* Na2O (space group Fm-3m), +3% shear strain between [001] and [110]: GGA-PBEsol CBM effective mass 0.32 mₑ
* GeTi3O8 (space group Pmmm, no. 47): PBE+U CBM effective mass 0.53 mₑ
* Hg2Ge2N3Cl3 (space group R3, no. 146): r²SCAN+D3(BJ) CBM effective mass 0.14 mₑ
* ScAgBr4 (space group P2/m, no. 10), [001] axis strained uniaxially by -2.4%: PBE+D3(BJ) (remark: doubtful) CBM effective mass 1.54 mₑ
* Hf2GeSiO8 (space group I-4, no. 82): GGA-PBE CBM effective mass 1.24 mₑ
* HfZr2SiO8 (space group Pmmm, no. 47): RPBE CBM effective mass 0.56 mₑ
* W3MoS8 (space group Imm2, no. 44), [100] axis strained uniaxially by +1%: PBE+D3(BJ) (remark: doubtful) CBM effective mass 0.57 mₑ
* InAl3N4 (space group P3m1): PBE+D3(BJ) CBM effective mass 0.30 mₑ
* zinc-blende CdS, -1.5% biaxial strain parallel to (111): RPBE+D3 CBM effective mass 0.14 mₑ [lab value: unstrained CdS (wurtzite, P63mc): electron mass = 0.21 m_e (300 K)]
* AlCl3 (space group R-3): r²SCAN+rVV10 CBM effective mass 1.28 mₑ
* Mo4S5Se3 (space group P3m1, no. 156), -2.4% biaxial strain parallel to (0001): PBE+D3(BJ) CBM effective mass 0.63 mₑ
* Na2H3CO4F (space group P21/m): PBE+D3(BJ) CBM effective mass 0.59 mₑ